- beta-gallium oxide (C2/m), Li_i, Cs geometry, charge q = +1: PBEsol at r2SCAN's lattice minimum Li-O bond distance at the defect site 1.745 Å